When GaFe2C in C2/m, monoclinic is calculated with hybrid DFT (HSE06) (remark: not the ground state), the computed band-gap energy is 0.00 eV.